Calculated properties

crystal & space group & method & remark & result \\
\hline
MgBe2P2 & P-3m1 & ensemble Monte Carlo (on r2SCAN's valleys corrected by HSE06) & with couplings borrowed from higher states & fall of the electrons' velocity between the field of its maximum and twice that field 23 %; maximum drift velocity of electrons 1.82 10⁷ cm/s; field at which electrons reach 90% of their maximum velocity 76 kV/cm; electron mobility along the field by Monte Carlo 420 cm²/(V s); field at the electrons' peak velocity 110 kV/cm; mean energy of electrons at 100 kV/cm 0.245 eV \\
chalcopyrite CdGeP$_2$ & I-42d & ensemble Monte Carlo (on r2SCAN's valleys corrected by HSE06) & - & fall of the electrons' velocity between the field of its maximum and twice that field 32 %; maximum drift velocity of electrons 1.66 10⁷ cm/s; mean velocity of electrons over their first 50 nm at 100 kV/cm 2.09 10⁷ cm/s; drift velocity of electrons at 100 kV/cm 0.59 10⁷ cm/s \\